bare CoSi2(111), ending in a Si-Co-Si trilayer, recoil ejection of Si from the surface, kick along the outward normal to the Si atom, which has 3 Si-Si and 3 Si-Co bonds to the surface and is outermost, 1.10 nm² cell at 0 K, one trajectory after a recoil of 6.962 eV
functional: r²SCAN molecular dynamics
rise of the Si (at 7.9 fs): 0.54 Å
rise of the Si (at 16.46 fs): 1.07 Å
rise of the Si (at 24.56 fs): 1.52 Å
rise of the Si (at 36.2 fs): 2.05 Å
rise of the Si (at 50.89 fs): 2.58 Å
rise of the Si (at 66.29 fs): 3.02 Å